DFT results

Compound & Symmetry & Case & Functional & Remark & Result & measured \\
\hline
rock-salt HfC(001) & Fm-3m, No. 225 & film 7.0 angstroms in thickness & WC & - & work function 4.0 eV & HfC (Fm-3m): work function 3.4 eV \\
Ga6PAs3Sb2 & P1 & neutral Ga-on-As antisite (site 3 of 3), 24-atom cell, from the pure elements & rSCAN & doubtful: it includes the strain energy of another functional's geometry & formation energy 1.5 eV & - \\
orthorhombic perovskite KNbO$_{3}$ & - & neutral potassium-site vacancy ($\mathrm{V_{K}}$), 30-atom supercell, referenced to the pure elements & PBEsol & doubtful: it includes the strain energy of another functional's geometry & formation energy 4.6 eV & - \\
Sr$_{2}$CrO$_{4}$Cl & Pbcm, No. 57 & neutral oxygen-site vacancy ($\mathrm{V_{O}}$) (site 2 of 2), supercell of 32 atoms & PBEsol & - & theoretical widest gap near the Fermi level 1.252 eV; theoretical gap between filled and empty levels 0.000 eV & - \\
ZnAl$_{2}$O$_{4}$ & I4$_{1}$/amd, No. 141 & tin substituting for aluminum ($\mathrm{Sn_{Al}}$), site fraction 1/8 & PBE & - & theoretical widest gap near the Fermi level 2.831 eV; theoretical gap between filled and empty levels 0.000 eV & - \\
InGa5N6 & P1 & - & PBEsol & doubtful: it relaxed to a cell whose proportions differ from the given one's by over 8% & theoretical widest gap near the Fermi level 1.201 eV; theoretical gap between filled and empty levels 1.201 eV & - \\
β-Sn & I41/amd & (110) surface, 10.3 Å film & RPBE & - & theoretical band gap 0.0 eV & bulk Sn (I41/amd): band gap 0 eV (a metal, no gap) \\
InAlN$_{2}$(11-20) & P3m1, No. 156 & film 8.3 angstroms in thickness & revPBE+D3(BJ) & - & electron affinity 4.2 eV & - \\
β-HfNCl & - & oxygen substituting for chlorine ($\mathrm{O_{Cl}}$), ε$_{biaxial}$ = +1.6%, strain plane (0001) in the ordered-cell basis, O doping level 25% & r2SCAN+rVV10 & - & theoretical widest gap near the Fermi level 1.578 eV; theoretical gap between filled and empty levels 0.000 eV & undoped HfNCl (β, R-3m): band gap 3.5 eV (indirect, approximate) \\
HfSnO$_{4}$ & Cmmm, No. 65 & neutral tin-site vacancy ($\mathrm{V_{Sn}}$), 24-atom supercell at +1.6% (100) epitaxial strain ({110} in tetragonal indexing), pure-element chemical potentials & PBE & - & formation energy 11.1 eV & - \\
TaNbC$_{2}$(11-20) & P-6m2, No. 187 & film 9.2 angstroms in thickness & r²SCAN & - & density of states within about 0.2 eV of the Fermi level 0.303 states/eV per atom & - \\
1T-Sc2CCl2 & P-3m1 & sheet, 1 layer & r2SCAN+rVV10 & - & electron affinity 5.0 eV & - \\
4H-Ge(0001) & - & H-capped slab of thickness 19.7 Å & PBE & - & electron affinity 4.0 eV & - \\
cubic SnO$_{2}$(001) & Pa-3, No. 205 & film 10.2 angstroms in thickness & PBE & - & theoretical smallest direct gap 0.604 eV & bulk SnO2 (rutile, P42/mnm): band gap 3.5 eV \\
Ga$_{3}$NAs$_{2}$ & Cm, No. 8 & - & PBE & - & density of states within about 0.4 eV of the Fermi level 0.064 states/eV per atom & - \\
TiRuAgAl & F-43m, No. 216 & - & PBEsol & - & theoretical band gap 0.0 eV & - \\